r2SCAN meta-GGA predicts that lithium hexafluoroplatinate(IV) (Li₂PtF₆) in #149 has an energy of formation of -2.33 eV per atom.